{"formula": "wurtzite GaN containing 4.17 at.% scandium relative to total cations", "case": "zero external stress, single Ga46Sc2N48 SQS cell, concerted ferroelectric switching via layered hexagonal geometry", "xc": "DFT-PBEsol", "remark": "the same calculation in r2SCAN+rVV10 missed its lab check; real films switch at far lower fields", "intrinsic coercive field from max. dE/dP along the path, forward switching [MV/cm]": 37.0, "homogeneous-switching coercive field from the path's steepest slope, backward [MV/cm]": 37.2}
{"formula": "OH-containing amorphous SiO2 (OH/Si molar ratio 1/6, cell composition Si36O75H6)", "case": "reaction Si-OH + HF → Si-F + H2O of one molecule with one Si-OH bond, at one 1.62 Å bond picked for a low transition state, with the attacked Si bonded to 4 O, and the leaving O to 1 H and 1 Si at an angle of 122° to the bond, with the molecule beside it, before it reacts", "xc": "r2SCAN+rVV10", "remark": "the glass is a bond-switching model", "Bader charge on the attacked Si atom [e]": 3.26, "net Bader charge on the departing O [e]": -1.47, "Bader charge on the F atom of the molecule [e]": -0.82, "AIM charge on the hydrogen atom being transferred [e]": 0.77}
{"formula": "silicon (space group Fd-3m) with a substitutional gallium concentration of 1.5×10²¹ atoms/cm³ (3.12 at.%)", "case": "periodically doped with neutral impurities, r2SCAN cell parameters from before doping, excluding SOC", "xc": "LAK on r2SCAN geometries", "remark": "not checked against measurements", "EV − EF (undoped host with the same number of holes in jellium) [eV]": 0.390}
{"formula": "S at the [1-10]-tilt Σ3 (111) symmetric grain boundary in bcc Mo", "case": "solute coverage 1.45 atoms/nm²", "xc": "DFT-PBEsol", "remark": "the same calculation in r2SCAN missed its lab check", "impurity segregation energy at its preferred segregation site, relative to its preferred site in bulk molybdenum (negative if bound) [eV]": -2.00}
{"formula": "isolated Rh adatom at a close-packed step edge of W(110)", "xc": "RPBE", "remark": "the same calculation in r2SCAN+rVV10 missed its lab check on metal adatoms", "adsorption energy at the base of the step, with respect to an isolated atom (negative means binding) [eV]": -5.828}
{"formula": "CH2N(CH2)CHCH* → CH2NCH2* + C2H2* over Ni-terminated δ-Ni2Si (100) (b < a < c)", "xc": "RPBE//rev-vdW-DF2", "forward barrier Ea,fwd, referenced to the adsorbed reactant [eV]": 0.91}
{"formula": "a-InGaZnO (In:Ga:Zn = 2:3:1)", "case": "Zn atom (bonded to 5 O; to 4 O without the defect; 2.44 Å from the defect) at interstitial H (charge -1; as a hydroxyl; nearest metals Zn at 2.4 Å, In at 2.5 Å, In at 2.5 Å, In at 2.6 Å and In at 2.9 Å)", "xc": "LAK on r2SCAN geometries", "remark": "such values missed their lab check; a learned potential made the glass; metals trap two of the electrons, and in HSE06 such forms are almost never as stable as charge +1; includes a lasting rearrangement of the glass; the sign means little, as η is near 1", "⁶⁷Zn quadrupolar coupling constant C_Q [MHz]": -18.0}
{"formula": "cadmium sulphide", "sg": "#186", "case": "growth-type intrinsic stacking fault (I1) on (0001), 3% tensile strain normal to the plane, including the work done against the constant normal stress", "xc": "LDA on r2SCAN geometries", "electron potential-energy step across the fault, towards the cation face [eV]": -0.023}
{"formula": "TiO2(s)", "sg": "P42/mnm", "case": "etch reaction TiO2(s) + 4 CH3COOH(g) → Ti(CH3COO)4(g) + 2 H2O(g)", "xc": "RPBE//r2SCAN+rVV10", "remark": "only r2SCAN+rVV10 has a lab check's verdict", "overall reaction energy, normalised to the number of atoms removed [eV]": 0.29}
{"formula": "near-interface Si DB (back bonds to 2 Si + 1 Ge) in nitrided SiO2/strained Si0.75Ge0.25(110) (lattice-matched to Si)", "case": "0.7 angstroms inside the Si0.75Ge0.25 from interface 1", "xc": "HISS", "remark": "one site in one model; shallow levels aren't counted", "thermodynamically stable charge state for EF at the Si0.75Ge0.25 valence band maximum [e]": 0.00, "q (EF at Si0.75Ge0.25 CBM) [e]": -1}
{"formula": "F_ad on free-standing ML SnO", "xc": "r2SCAN+rVV10 with spin–orbit coupling", "remark": "such values missed their lab check", "(-/2-) charge transition level above the VBM [eV]": 4.05, "(-/2-) charge transition level below the CBM [eV]": -0.65, "(-1/-2) transition level referenced to vacuum [eV]": -1.81, "(+/-) charge transition level above the VBM [eV]": 1.12, "(+/-) charge transition level below the CBM [eV]": 2.29, "(+1/-1) transition level referenced to vacuum [eV]": -4.74}
{"formula": "the gas-phase ion-pair formation e⁻ + AlCl3(NHMe2) → AlCl2(NHMe2)⁺ + Cl⁻ + e⁻", "xc": "r2SCAN-D4//ωB97X-D3(BJ)", "remark": "not checked against measurements", "thermodynamic threshold (T = 0 K) [eV]": 7.69}
{"formula": "silicon", "case": "In-C pair (In_{Si}–C_{Si}), most stable configuration of each charge state", "xc": "DD-r2SCAN", "relaxation volume in charge state -1 with the Fermi level at the valence band maximum [Å3]": -12.6, "relaxation volume in charge state -1 with the Fermi level at the conduction band minimum [Å3]": -9.9, "sensitivity of the defect formation energy to biaxial tensile strain in the (001) plane, charge state -1, electron chemical potential at the VBM [meV/%]": 99, "dE_f/dε for uniaxial stress ∥ [110] (ε > 0 in tension, q = -1, EF = E_VBM, min. over orientations) [meV/%]": 37, "max. dE_f/dε over orientations (uniaxial stress ∥ [110], tensile ε > 0, q = -1, EF = E_VBM) [meV/%]": 55}
{"formula": "Y-for-Hf substitution at the (100)-plane 180° ferroelectric domain wall in o-phase (Pca2_1) HfO2", "case": "defect of charge -1 at (0, 0, 0) in paraelectric parent coordinates, one per 51 Å² of wall, tetragonal pattern unreversed, polar layers unshifted, oxygen staying within its cation tetrahedron as the wall advances", "xc": "r2SCAN+rVV10", "remark": "not checked against measurements; depends on the cell's width", "energy barrier for moving the defect-free domain wall over the same wall area [eV]": 0.308}
{"formula": "H-covered GaN(0001)-2×2 with N adatoms", "case": "neutral Sn atom on Ga's site, 1.05 nm² cell", "xc": "RPBE//r2SCAN+rVV10", "remark": "r2SCAN+rVV10 missed its lab check; the polar slab has an unscreened field", "segregation energy from the fifth atomic layer to the top atomic layer (a covered site) (negative if favourable) [eV]": -0.39, "segregation energy from the fifth atomic layer to the top atomic layer (a site that bears an adatom) (negative if favourable) [eV]": -1.30}
{"formula": "CHCC adsorbed at the (011) face of PtSi with Si termination (axis convention b < a < c)", "xc": "RPBE//rev-vdW-DF2", "remark": "the same calculation in rev-vdW-DF2 missed its lab check", "E_f (vs. CH4(g), H2(g)) [eV]": 6.13}
{"formula": "melt-quenched amorphous InGaZnO4 (quench rate 270 K/ps)", "case": "Ga atom (neighbours O at 1.83, 1.86 and 1.87 Å; H at 1.60 Å; nearest metal In at 3.25 Å; 1.6 Å from the defect) at an O vacancy holding one H (charge -1; as H on metal; the missing O was bonded to 2 In, 1 Ga and 1 Zn; nearest metals Zn at 1.8 Å, In at 1.8 Å, Ga at 1.9 Å, In at 2.7 Å and Ga at 3.3 Å)", "xc": "DFT-r2SCAN", "remark": "not checked against measurements; a learned potential made the glass; it may ionize in a larger cell; metals trap two of the electrons, and in HSE06 such forms are almost never as stable as charge +1; includes a lasting rearrangement of the glass; without the cell's charged background, about 0.2 eV higher per unit of positive charge; with the core hole its sign may differ", "Ga 1s binding energy shift in the initial-state approximation, relative to the Ga mean in the pristine film [eV]": 0.29, "Ga 1s BE shift (initial state only, same atom, defective minus pristine) [eV]": 0.13}
{"formula": "interfacial C in the Rh(111)/Ti-TiN(111) coincidence interface (Ti-terminated TiN)", "case": "area per solute 1.00 nm², supercell with 16:13 surface cells, rotation angle 13.9°, in-plane strains in TiN of -0.4% and -0.4%", "xc": "RPBE", "remark": "not checked against measurements; an idealized interface, with no sites tried inside the TiN", "lowest segregation energy, referenced to an interstitial site in bulk Rh (negative values favour segregation) [eV]": -0.70}
{"formula": "AlN", "sg": "P63mc", "case": "Fe on Al's site at the I2 stacking fault on (0001), charge 0", "xc": "DFT-r2SCAN", "remark": "not checked against measurements", "E_seg at the site nearest the fault plane, negative for binding [eV]": -0.104, "change in fault energy per 1% of sites, estimated for a dilute random solid solution [mJ/m²]": -2.6}
{"formula": "Cu(CF3C(O)CC(CF3)O)(hfac) adsorbed on Cu(111)", "case": "hfac: hexafluoroacetylacetonate", "xc": "rev-vdW-DF2", "shortest copper-copper bond from adsorbate to surface [Å]": 2.41, "d_min(O–Cu), adsorbate O to surface Cu [Å]": 1.98, "d_min(C–Cu), adsorbate C to surface Cu [Å]": 2.11, "longest copper-oxygen bond length in the adsorbate [Å]": 2.06, "longest oxygen-carbon bond length in the adsorbate [Å]": 1.27, "longest C–C bond in the adsorbed species [Å]": 1.55}
{"formula": "bare TiN(100) slab", "case": "reaction Ru(EtCp)2 → C14H17Ru* + H* (by C-H scission, on the surface's metal atoms; Ru(EtCp)2 = bis(ethylcyclopentadienyl)ruthenium) at a full inhibitor layer of CF3COOH (bound by CF3COOH → C2O2F3* + ½ H2; 5.6 per nm²), 1.78 nm² slab cell, gas phase at 10 Pa", "xc": "transition-state theory on optB88-vdW//r2SCAN+rVV10", "remark": "not checked against measurements; from a constrained structure, not a true saddle; with estimated vibrations", "Arrhenius parameter Ea for the rate constant from the adsorbed state at 250 °C [eV]": 4.17, "log10 of the rate constant from the adsorbed state in s⁻¹ at 250 °C": -26.7, "lg of the reactive collision probability at the surface at 250 °C": -36.1}
{"formula": "the transition state of the gas-phase reaction Ru(cymene) + Si(OH)4 → RuH(OSi(OH)3)(cymene)", "case": "triplet path; second reactant: a molecular model of a silanol, in a model with no Si-H; surface modeled: silica; cymene: p-cymene", "xc": "ωB97X-D3(BJ)", "remark": "another of the model's groups binds in the highest saddle, which may lie too low", "magnitude of the imaginary wavenumber [1/cm]": 1251, "Σq_Hirshfeld (atoms of reactant 1) [e]": 0.23, "fragment spin population of reactant 1": 1.82}
{"formula": "gas-phase dissociation Et2O → CH3CH2OCH2CH2 + H", "case": "parent molecule: diethyl ether", "xc": "r2SCAN-D4//ωB97X-D3(BJ)", "remark": "not checked against measurements", "0 K bond dissociation energy [eV]": 4.09}
{"formula": "h-boron nitride", "sg": "#194", "case": "B vacancy, at the measured lattice, charge -2, spin 1/2, about Cs symmetry, nucleus: N with 3 B at 1.43 to 1.47 Å, 2.47 Å from the atom with the most spin, mean of 2 alike", "xc": "DFT-HSE06", "¹⁴N principal hyperfine coupling constant (smallest in magnitude) [MHz]": 6.20, "¹⁴N HFC principal value Aii (second largest in magnitude) [MHz]": 6.23, "largest-magnitude principal value of the ¹⁴N hyperfine tensor [MHz]": 9.81, "core polarisation term of the ¹⁴N isotropic HFCC [MHz]": -0.99}
{"formula": "gas-phase dissociative ionization e⁻ + AlH(NMe3) → Al(NMe3) + H⁺ + 2 e⁻", "xc": "PBE0-D3(BJ)//ωB97X-D3(BJ)", "remark": "not checked against measurements", "thermodynamic threshold (T = 0 K) [eV]": 16.56}
{"formula": "two-atom system of uncharged Co and Mo in free space", "case": "most stable electronic state found, E = 0 for the dissociated atoms", "xc": "scalar-relativistic LDA", "remark": "not checked against measurements", "energy relative to the separated atoms at R = 2 Å [eV]": -3.478}
{"formula": "gaseous SnHI2", "case": "name: hydridodiiodotin", "xc": "PBE0-D3(BJ)//ωB97X-D3(BJ)", "remark": "not checked against measurements; probably a little low, as the bonds to iodine come out too short", "electron affinity (vertical) [eV]": 2.48, "vertical detachment energy of the anion [eV]": 3.47}
{"formula": "π-Mg3FeAl9Si5", "case": "relaxed using the r2SCAN functional", "xc": "LAK + Boltzmann transport with a constant mean free path", "remark": "not checked against measurements", "orbital MR (B ⊥ I, Bλ = 100 T nm, three-axis average) [%]": 2.0, "orbital MR (B ⊥ I, Bλ = 1000 T nm, three-axis average) [%]": 66, "longitudinal orbital MR ratio [ρ(B) − ρ(0)]/ρ(0) at Bℓ = 100 T nm, three-axis mean [%]": 1.1, "longitudinal orbital MR ratio [ρ(B) − ρ(0)]/ρ(0) at Bℓ = 1000 T nm, three-axis mean [%]": 22}
{"formula": "fluorinated bixbyite In2O3(111), with 10.1 F per nm²", "case": "band of the In-F stretch of F bonded to two In (4 modes per cell), cell area 1.8 nm²", "xc": "DFT-PBEsol", "remark": "such values missed their lab check in r2SCAN+rVV10; one of several forms of this termination; noisy force constants; less sure, as it couples to atoms that were held", "harmonic vibrational frequency (intensity-weighted average) [1/cm]": 420}
{"formula": "beta-gallium(III) oxide", "case": "substitutional Mn on the Ga site, charge +1, spin 3/2, on the Ga site with 6 O at a mean 2.00 Å, about Cs symmetry, nucleus: Ga with 6 O at 1.92 to 2.13 Å, 3.06 Å from the atom with the most spin, mean of 2 alike", "xc": "DFT-HSE06", "remark": "the isotropic part lacks core polarization", "⁶⁹Ga isotropic hyperfine coupling [MHz]": 17.8, "Ga-69 dipolar hyperfine constant A_dip (A∥ = A_iso + 2A_dip) [MHz]": 1.18}
{"formula": "interstitial hydrogen in amorphous gallium zinc oxide (Ga:Zn = 1:5)", "case": "model 1 (150 atoms/cell)", "xc": "DD-PBE0 + transition-state theory with r2SCAN prefactors", "remark": "a learned potential made the glass; the activation energy is too high, to judge by measurements", "log₁₀ Dq (cm² s⁻¹), q = +1, at 100 °C": -20.0, "log₁₀ Dq (cm² s⁻¹), q = +1, at 200 °C": -15.9, "log₁₀ Dq (cm² s⁻¹), q = +1, at 300 °C": -13.3, "log₁₀ Dq (cm² s⁻¹), q = +1, at 400 °C": -11.4}
{"formula": "AlH(CH3)2Br* → Al(CH3)2Br* + H* on Al/Sc-terminated Al3Sc(111)", "xc": "harmonic transition-state theory on rev-vdW-DF2", "remark": "this method missed its lab check on barriers; only an estimate, as no saddle converged", "log10(k1/s⁻¹), forward step, T = 200 °C": 13.0, "log10(k1/s⁻¹), forward step, T = 300 °C": 13.0, "log10(k1/s⁻¹), forward step, T = 400 °C": 12.9, "log10 of the reverse rate constant in s⁻¹ at 300 °C, per site at unit coverages": 11.0}